First-principles data

[r²SCAN+rVV10] Na3TiSe3 [C2/m]: magnetic moment = 0.0 μB/atom
[r²SCAN+U] monoclinic FeV₂O₆ [No. 15]: magnetic moment = 0.0 μB/atom
[r2SCAN] tetragonal Fe₉ZnGe₂ [No. 123]: magnetic moment = 1.8 μB/atom
[r2SCAN] tetragonal In₂SbTe [No. 123]: magnetic moment = 0.0 μB/atom
[r2SCAN] monoclinic Rb₂InGe₄As₇ [No. 8]: magnetic moment = 0.0 μB/atom
[r2SCAN] Bi2CuO4 [P4/ncc]: magnetic moment = 0.0 μB/atom
[r2SCAN] Tm2MgGe2 [P4/mbm] (remark: 4f moments left out): magnetic moment = 0.0 μB/atom
[HSE06] Ca2BiF [Cmcm]: magnetic moment = 0.0 μB/atom
[r2SCAN] tetragonal HgTh₂N₂ [No. 139]: magnetic moment = 0.0 μB/atom
[r²SCAN+rVV10] tetragonal Ba₃O₂ [No. 109]: magnetic moment = 0.0 μB/atom
[r2SCAN] tetragonal Ba₄TiSn₃O₁₂ [No. 123]: magnetic moment = 0.0 μB/atom
[r2SCAN] β-molybdenum disilicide: magnetic moment = 0.0 μB/atom
[r²SCAN+rVV10] InSiS3 [P-31m]: magnetic moment = 0.0 μB/atom
[r²SCAN+rVV10] hexagonal Zr₅Sn₃ [No. 193]: magnetic moment = 0.0 μB/atom
[r²SCAN+rVV10] cubic copper(I) tetracyanoborate [No. 215]: magnetic moment = 0.0 μB/atom
[r2SCAN] GaAl2As3 [Cc]: magnetic moment = 0.0 μB/atom
[optB86b-vdW] CaCu5-type SrCu5 [P6/mmm]: magnetic moment = 0.0 μB/atom
[r2SCAN] tetragonal Tl₂MgSiTe₄ [No. 121]: magnetic moment = 0.0 μB/atom
[r2SCAN] hexagonal HoCd₂ [No. 191] (remark: 4f moments left out): magnetic moment = 0.0 μB/atom
[HSE06+D3] tetragonal HgZnGe₂As₄ [No. 82]: magnetic moment = 0.0 μB/atom
[PBEsol] tetragonal ordered ScSe₀.₈S₀.₂ [No. 87]: magnetic moment = 0.0 μB/atom
[r2SCAN] monoclinic Ag₂IrF₆ [No. 12] (remark: the magnetic order is undecided): magnetic moment = 0.1 μB/atom
[PBE0] double perovskite La₂MgSnO₆: magnetic moment = 0.0 μB/atom
[r²SCAN+U] β-chromium(III) phosphate [No. 63]: magnetic moment = 0.0 μB/atom
[r²SCAN+rVV10] monoclinic Cu₂ZnSiTe₃S [No. 8]: magnetic moment = 0.0 μB/atom
[r2SCAN] hexagonal LaAu₂Al₃ [No. 191]: magnetic moment = 0.0 μB/atom
[r2SCAN] rhombohedral Tb₃Co₇Be₂ [No. 166] (remark: 4f moments left out): magnetic moment = 0.0 μB/atom
[r2SCAN] tetragonal CePt₃B [No. 99] (remark: the magnetic order is undecided): magnetic moment = 0.2 μB/atom
[r²SCAN+rVV10] beta-lithium gallium oxide: magnetic moment = 0.0 μB/atom
[r2SCAN] BaCuTe2 [P4/nmm]: magnetic moment = 0.0 μB/atom
[r2SCAN] hexagonal TbCdSn [No. 194] (remark: 4f moments left out): magnetic moment = 0.0 μB/atom
[r2SCAN] rhombohedral Mo₃S₃Br [No. 148]: magnetic moment = 0.0 μB/atom